First-principles data

hexagonal La₂O₃, manganese-on-lanthanum substitution, lowest formation energy configuration for each q by r²SCAN (remark: the supercell may bias an open shell's anisotropy; not checked against measurements) → lowest eigenvalue of the elastic dipole tensor in charge state +2, with the Fermi level at the VBM (positive for lattice expansion) -6.1 eV, middle of the three eigenvalues of the elastic dipole P, charge state q = +2, Fermi level pinned at the VBM, P > 0 for expansion -6.0 eV, largest elastic dipole eigenvalue at charge +2, Fermi energy at the valence-band maximum (positive if the lattice expands) 8.1 eV
the reaction ring-C5* → CCCCC* on Ir(111), ring-C5: a ring of bare carbon atoms by harmonic transition-state theory on rev-vdW-DF2 (remark: this method missed its lab check on barriers) → log₁₀ of the forward rate constant kf (s⁻¹) at 200 °C 11.3, log₁₀ of the forward rate constant kf (s⁻¹) at 300 °C 11.6, log₁₀ of the forward rate constant kf (s⁻¹) at 400 °C 11.9, log10 of the reverse rate constant in s⁻¹ at 300 °C -2.0